{"formula": "F-terminated α-Al2O3(0001) (10.2 F/nm²)", "case": "ligand transfer F* + Hhfac → hfac* + HF, which hands hfac to a top Al atom (originally bonded to 2 O and 2 F), cell area 1.37 nm²", "xc": "ωB97M-V//r²SCAN+rVV10", "remark": "not checked against measurements; the starting site has a lower form", "energy of the most strongly bound state found (relative to the separated reactants) [eV]": -1.48, "reaction energy (from the most strongly bound state found to the separated products) [eV]": 0.75}
{"formula": "InF3(01-12)", "case": "ligand transfer F* + SiCl2(CH3)2 → Cl* + SiFCl(CH3)2, which hands Cl to a top In atom (originally bonded to 6 F), 1.17 nm² cell", "xc": "RPBE//r²SCAN+rVV10", "remark": "not checked against measurements", "energy of the most strongly bound state found (relative to the separated reactants) [eV]": -0.34, "reaction energy (from the most strongly bound state found to the separated products) [eV]": -0.29}
{"formula": "HfF4(100)", "case": "ligand transfer F* + TiCl4 → Cl* + TiFCl3, which hands Cl to a top Hf atom (originally bonded to 6 F; already with 1 Cl in place of as many F), 1.52 nm² cell", "xc": "RPBE//r²SCAN+rVV10", "remark": "not checked against measurements", "energy of the most strongly bound state found (relative to the separated reactants) [eV]": 1.29, "reaction energy (from the most strongly bound state found to the separated products) [eV]": -0.88}
{"formula": "β-ZrF4 (100) surface", "case": "ligand transfer F* + TiBr4 → Br* + TiFBr3, which hands Br to a top Zr atom (originally bonded to 6 F), cell area 1.54 nm²", "xc": "HSE06-D3(BJ)//r²SCAN+rVV10", "remark": "not checked against measurements", "energy of the most strongly bound state found (relative to the separated reactants) [eV]": -0.97, "reaction energy (from the most strongly bound state found to the separated products) [eV]": 1.02}
{"formula": "GaF3(01-12) at its fivefold site", "case": "ligand transfer F* + SiCl3(CH3) → Cl* + SiFCl2(CH3), which hands Cl to a top Ga atom (originally bonded to 5 F), 2.01 nm² cell", "xc": "ωB97M-V//r²SCAN+rVV10", "remark": "not checked against measurements", "energy of the most strongly bound state found (relative to the separated reactants) [eV]": -1.59}
{"formula": "α-AlF3(01-12), five-coordinated site", "case": "ligand transfer F* + GeCl4 → Cl* + GeFCl3, which hands Cl to a top Al atom (originally bonded to 5 F), cell area 1.92 nm²", "xc": "rev-vdW-DF2//r²SCAN+rVV10", "remark": "not checked against measurements", "energy of the most strongly bound state found (relative to the separated reactants) [eV]": -0.76}
{"formula": "CaF2(111)", "case": "ligand transfer F* + HBr → Br* + HF, which hands Br to a top Ca atom (originally bonded to 7 F), 1.52 nm² cell", "xc": "rev-vdW-DF2//r²SCAN+rVV10", "remark": "not checked against measurements", "energy of the most strongly bound state found (relative to the separated reactants) [eV]": -0.78, "reaction energy (from the most strongly bound state found to the separated products) [eV]": 0.63}
{"formula": "fluorinated β-Ga2O3(010), with 11.6 F per nm²", "case": "ligand transfer F* + GaCl3 → Cl* + GaFCl2, which hands Cl to a top Ga atom (originally bonded to 3 F and 2 O), 1.37 nm² cell", "xc": "HSE06-D3(BJ)//r²SCAN+rVV10", "remark": "not checked against measurements; the surface is metastable, as it has a lower form", "energy of the most strongly bound state found (relative to the separated reactants) [eV]": -2.11}